Calculated properties

crystal & space group & functional & remark & formation enthalpy [eV per atom] \\
\hline
InGaNAs & Pmc2$_1$ & optB88-vdW & doubtful: it includes the strain energy of another functional's geometry & -0.16 \\
Ba$_2$RhTaO$_6$ & Fm$\bar{3}$m & DFT (PBEsol) & - & -2.56 \\
CaAl$_2$SnO$_6$ & R3 & r2SCAN meta-GGA & - & -2.82 \\
AuAlS$_2$ & I$\bar{4}$2d & DFT (PBEsol) & - & -0.61 \\
CsHf$_2$N$_3$ & P$\bar{3}$m1 & r2SCAN meta-GGA & - & -1.55 \\
SrLaCuGa & F$\bar{4}$3m & MS2 & - & -0.19 \\
ZrTiZnIn & P4mm & r2SCAN meta-GGA & - & -0.27 \\
LiPbF$_3$ & R3m & MS2 & doubtful: it includes the strain energy of another functional's geometry & -2.44 \\
RbCuO2 & Cmcm & r²SCAN+D3(BJ) & - & -1.14 \\
Sn$_2$Pb$_5$Si & R3m & SCAN+rVV10 & doubtful: it includes the strain energy of another functional's geometry & 0.19 \\
LaClBrI & R3m & r²SCAN+D3(BJ) & - & -2.30 \\
HfV$_2$Al$_3$In & Fmm2 & HSE06 hybrid DFT & - & -0.26 \\
ZnPd$_2$Cu & Fm$\bar{3}$m & DFT (PBEsol) & - & -0.40 \\
Ba$_2$CdSeO$_6$ & Fm$\bar{3}$m & mBEEF & - & -1.93 \\
BiSbO$_3$ & Pna2$_1$ & PBEsol+D3(BJ) & doubtful: it includes the strain energy of another functional's geometry & -1.36 \\
ordered Mg$_{0.25}$Zn$_{1.75}$SO & Cm & SevenNet-l3i5 (machine-learned potential) & - & -1.16 \\
ZrTaNbRu$_3$ & P4mm & DFT (PBEsol) & - & -0.36 \\
Sc$_2$Ga & I4/mmm & r2SCAN meta-GGA & - & -0.46 \\
Ti$_4$C$_2$SbP & P$\bar{6}$m2 & PET-OMAD-S (machine-learned potential) & - & -0.98 \\
KZnSH & R-3m & DFT (PBEsol) & - & -0.68 \\
NaAlZrO$_4$ & I$\bar{4}$ & TM & - & -2.81 \\
BaSrBiVO$_6$ & R3 & SCAN & - & -2.55 \\
TiMnSb & P4/nmm & DFT (PBEsol) & - & -0.37 \\
Ba2Sr2Bi2O & I4/mmm & r2SCAN meta-GGA & - & -1.62 \\
MgHg3ZnTe5 & R3m & PET-OMat-S (machine-learned potential) & - & -0.35 \\
Sn$_2$AsI & R$\bar{3}$m & DFT-LDA & doubtful: it includes the strain energy of another functional's geometry & -0.30 \\
β-hafnium nitride chloride & - & r²SCAN+rVV10+SOC & doubtful: it relaxed to a cell whose proportions differ from the given one's by over 8% & -2.19 \\
K$_2$SrZn$_2$S$_4$ & C2/m & DFT (PBEsol) & - & -1.27 \\
AuInS2 & R-3m & HSE06 hybrid DFT & - & -0.48 \\
ordered AuGaSe$_{0.5}$Te$_{1.5}$ & C2 & vdW-DF-cx & - & -0.09 \\
AlHfBi & P4/nmm & r2SCAN meta-GGA & - & -0.16 \\
La6ZnGaIn4 & I4/mmm & r²SCAN+D3(BJ)+SOC & - & -0.60 \\